Computed values

With r²SCAN+U, we obtain for Ni5HfO4(BO3)2 (Pnma) an E above hull of 0.0 meV/atom, a crystallographic density Dx of 6.17 g/cm^3 and a DFT+SOC formation energy of -2.087 eV per atom. Calculations on Mg3CuSn intermetallic (Pmma) with r2SCAN yield a density of states at the Fermi level with spin-orbit coupling of 0.33 per eV per atom.